Simulation summary

compound, space group, system, method, remark, result, lab value
monoclinic Co6NiPd, "Pm, No. 6", "ordering with Pm symmetry, 67% of pairs unlike", SevenNet-0 (machine-learned potential), -, modulus of rigidity (Hill average) 65.48 GPa; Young's modulus E in the Hill approximation 174.6 GPa; frequency of the highest optical mode at Γ in the computed cell 290.7 cm^-1; energy relative to the Pmm2 ordering -5.362 meV/atom; Hill-averaged Poisson ratio 0.333; longitudinal wave speed c_L in a polycrystal 5.257 km/s, -
cubic Hf3ZrN4, "Pm-3m, No. 221", -, PET-MAD-S 1.6 (machine-learned potential), -, modulus of rigidity (Hill average) 129.1 GPa; Young's modulus E in the Hill approximation 325.2 GPa; single-crystal elastic constant C11 520.1 GPa; single-crystal elastic constant C12 77.62 GPa; single-crystal elastic constant C44 88.61 GPa; Hill-averaged Poisson ratio 0.259, -
fcc Rn, -, face-centered cubic starting structure, LDA, -, modulus of rigidity (Hill average) 3.28 GPa; Young's modulus E in the Hill approximation 8.45 GPa; single-crystal elastic constant C11 9.31 GPa; single-crystal elastic constant C12 5.37 GPa; single-crystal elastic constant C44 4.61 GPa, -
Sr3Sb2P, P-62m, -, MACE-MPA-0 (machine-learned potential), -, modulus of rigidity (Hill average) 20.42 GPa; Young's modulus E in the Hill approximation 50.98 GPa; single-crystal elastic constant C11 58.26 GPa; single-crystal elastic constant C12 23.01 GPa; single-crystal elastic constant C13 18.80 GPa; single-crystal elastic constant C33 66.09 GPa, -
tetragonal Ca3Al2O6, "I4/mmm, No. 139", -, MACE-MPA-0+D3(BJ) (machine-learned potential), -, modulus of rigidity (Hill average) 83.40 GPa; Young's modulus E in the Hill approximation 210.1 GPa; single-crystal elastic constant C11 226.6 GPa; single-crystal elastic constant C12 159.3 GPa; single-crystal elastic constant C13 65.45 GPa; single-crystal elastic constant C33 280.8 GPa, Ca3Al2O6 (Pa-3): Young's modulus 145 GPa
orthorhombic Na2SnBr4, "Cmmm, No. 65", -, PBEsol, -, modulus of rigidity (Hill average) 7.63 GPa; Young's modulus E in the Hill approximation 19.19 GPa; Hill-averaged Poisson ratio 0.258; longitudinal wave speed c_L in a polycrystal 2.492 km/s; polycrystalline shear wave velocity 1.423 km/s, -
orthorhombic NbCo6Ag5, "Cmmm, No. 65", -, SevenNet-l3i5 (machine-learned potential), -, modulus of rigidity (Hill average) 40.94 GPa; Young's modulus E in the Hill approximation 111.1 GPa; Hill-averaged Poisson ratio 0.357; longitudinal wave speed c_L in a polycrystal 4.444 km/s; polycrystalline shear wave velocity 2.096 km/s; Debye characteristic temperature from elastic data 287.1 K, -
AuS2Br, C2221, -, PET-OMat-S+D3(BJ) (machine-learned potential), -, modulus of rigidity (Hill average) 8.22 GPa; Young's modulus E in the Hill approximation 21.41 GPa; Hill-averaged Poisson ratio 0.302, -
hexagonal LiVTe2, "P63/mmc, No. 194", at the lattice parameters of LiNbTe2, PET-MAD-S 1.6 (machine-learned potential), -, modulus of rigidity (Hill average) 29.48 GPa; Young's modulus E in the Hill approximation 70.37 GPa; single-crystal elastic constant C11 93.46 GPa; single-crystal elastic constant C12 16.08 GPa; single-crystal elastic constant C13 18.84 GPa; single-crystal elastic constant C33 57.34 GPa, -
monoclinic Ag4Au5Pd, "P2/m, No. 10", -, PET-OMat-S (machine-learned potential), -, modulus of rigidity (Hill average) 24.12 GPa; Young's modulus E in the Hill approximation 67.63 GPa; Hill-averaged Poisson ratio 0.402; longitudinal wave speed c_L in a polycrystal 3.190 km/s; polycrystalline shear wave velocity 1.293 km/s; Debye characteristic temperature from elastic data 167.8 K, -
rhombohedral MnGeN2, "R-3m, No. 166", -, SevenNet-l3i5 (machine-learned potential), not the ground state, modulus of rigidity (Hill average) 52.27 GPa; Young's modulus E in the Hill approximation 135.4 GPa; single-crystal elastic constant C11 141.1 GPa; single-crystal elastic constant C12 67.73 GPa; single-crystal elastic constant C13 90.36 GPa; single-crystal elastic constant C33 275.5 GPa, -
tetragonal KAlSe2, "I4/mcm, No. 140", -, PBEsol+D3(BJ), -, modulus of rigidity (Hill average) 23.29 GPa; Young's modulus E in the Hill approximation 56.81 GPa; single-crystal elastic constant C11 58.39 GPa; single-crystal elastic constant C12 17.42 GPa; single-crystal elastic constant C13 14.01 GPa, -
hexagonal Sb3S4, "P63/m, No. 176", -, PET-OMAD-S (machine-learned potential), -, modulus of rigidity (Hill average) 16.45 GPa; Young's modulus E in the Hill approximation 43.05 GPa; single-crystal elastic constant C11 54.97 GPa; single-crystal elastic constant C12 20.25 GPa; single-crystal elastic constant C13 33.70 GPa; single-crystal elastic constant C33 54.42 GPa, -
cubic TiTcPtAl, "F-43m, No. 216", -, r²SCAN, -, modulus of rigidity (Hill average) 126.3 GPa; Young's modulus E in the Hill approximation 318.7 GPa; single-crystal elastic constant C11 400.0 GPa; single-crystal elastic constant C12 135.0 GPa; single-crystal elastic constant C44 122.2 GPa, -
rhombohedral PdHgF6, "R-3, No. 148", -, PBEsol, -, modulus of rigidity (Hill average) 11.83 GPa; Young's modulus E in the Hill approximation 31.41 GPa; single-crystal elastic constant C11 42.49 GPa; single-crystal elastic constant C12 15.26 GPa; single-crystal elastic constant C13 28.32 GPa, -
orthorhombic BaSn3S4, "Cmmm, No. 65", at the lattice parameters of BaPb3S4, PET-OMat-S (machine-learned potential), -, modulus of rigidity (Hill average) 23.00 GPa; Young's modulus E in the Hill approximation 58.04 GPa; Hill-averaged Poisson ratio 0.262; longitudinal wave speed c_L in a polycrystal 3.983 km/s; polycrystalline shear wave velocity 2.262 km/s; Debye characteristic temperature from elastic data 244.5 K, -
tetragonal Bi3O4Cl, "P4/mmm, No. 123", -, PBEsol, -, modulus of rigidity (Hill average) 32.18 GPa; Young's modulus E in the Hill approximation 84.02 GPa; single-crystal elastic constant C11 152.6 GPa; single-crystal elastic constant C12 85.98 GPa; single-crystal elastic constant C13 33.33 GPa, -
FeCo3Ag, Cmcm, -, PET-OMat-S (machine-learned potential), -, modulus of rigidity (Hill average) 59.55 GPa; Young's modulus E in the Hill approximation 160.2 GPa; Hill-averaged Poisson ratio 0.345; longitudinal wave speed c_L in a polycrystal 5.262 km/s; polycrystalline shear wave velocity 2.558 km/s; Debye characteristic temperature from elastic data 369.4 K, -
Sr2AuAl, R3m, -, MACE-MPA-0 (machine-learned potential), -, modulus of rigidity (Hill average) 9.39 GPa; Young's modulus E in the Hill approximation 24.19 GPa; single-crystal elastic constant C11 42.00 GPa; single-crystal elastic constant C12 18.40 GPa; single-crystal elastic constant C13 11.64 GPa; single-crystal elastic constant C33 19.66 GPa, -
Sc4PtNi2Ge, R-3m, -, MACE-MPA-0 (machine-learned potential), -, modulus of rigidity (Hill average) 29.62 GPa; Young's modulus E in the Hill approximation 81.01 GPa; single-crystal elastic constant C11 161.1 GPa; single-crystal elastic constant C12 80.69 GPa; single-crystal elastic constant C13 79.70 GPa; single-crystal elastic constant C33 123.2 GPa, -
tetragonal V4FeZn, "P4/mmm, No. 123", -, MACE-MPA-0 (machine-learned potential), -, modulus of rigidity (Hill average) 61.27 GPa; Young's modulus E in the Hill approximation 165.4 GPa; single-crystal elastic constant C11 228.4 GPa; single-crystal elastic constant C12 139.5 GPa; single-crystal elastic constant C13 162.0 GPa; single-crystal elastic constant C33 296.2 GPa, -
rhombohedral NaSc2SbO6, "R3, No. 146", at the lattice parameters of NaSc2BiO6, SevenNet-0 (machine-learned potential), -, modulus of rigidity (Hill average) 50.43 GPa; Young's modulus E in the Hill approximation 128.7 GPa; single-crystal elastic constant C11 188.2 GPa; single-crystal elastic constant C12 77.65 GPa; single-crystal elastic constant C13 45.26 GPa; single-crystal elastic constant C33 159.8 GPa, -
Co2Cu3Al3, Pmmm, -, PET-OMat-S (machine-learned potential), -, modulus of rigidity (Hill average) 42.80 GPa; Young's modulus E in the Hill approximation 116.5 GPa; Hill-averaged Poisson ratio 0.361; longitudinal wave speed c_L in a polycrystal 5.476 km/s; polycrystalline shear wave velocity 2.552 km/s; Debye characteristic temperature from elastic data 370.6 K, -
trigonal Zr3Pt2NiGe3, "P3m1, No. 156", -, PET-OMat-S+D3(BJ) (machine-learned potential), -, modulus of rigidity (Hill average) 65.61 GPa; Young's modulus E in the Hill approximation 171.2 GPa; single-crystal elastic constant C11 234.2 GPa; single-crystal elastic constant C12 105.6 GPa; single-crystal elastic constant C13 96.91 GPa; single-crystal elastic constant C33 248.7 GPa, -